DFT results

SiSbSe3 (R-3) | r²SCAN+D3(BJ)-ATM+SOC | mean electron effective mass 0.18 electron masses
Li2PbGeS2Se2 (P2) | DFT-r2SCAN | mean electron effective mass 0.38 electron masses